{"formula": "2H-AlN", "case": "pair made of a N vacancy and a substitutional Ge impurity at the Al site (VN–GeAl), charge -1, spin 1/2, about Cs symmetry, nucleus: Al with 3 N at 1.94 to 1.98 Å, with the most spin", "xc": "DD-PBE0 on HSE06 geometries", "remark": "this charge is never the stable one; the isotropic part lacks core polarization", "a_iso(²⁷Al) [MHz]": 39.0, "²⁷Al anisotropic hyperfine constant b (A∥ = a + 2b) [MHz]": 8.53}
{"formula": "theta-Al2O3", "case": "oxygen–aluminum divacancy (VO–VAl), charge -2, spin 1/2, on the Al site with 4 O at a mean 1.77 Å and the O site with 3 Al at a mean 1.83 Å, about Cs symmetry, nucleus: Al with 6 O at 1.81 to 2.08 Å, part of the defect, 7.56 Å from the atom with the most spin", "xc": "HSE06", "remark": "the isotropic part lacks core polarization", "a_iso(²⁷Al) [MHz]": 0.36, "²⁷Al anisotropic hyperfine constant b (A∥ = a + 2b) [MHz]": 0.05}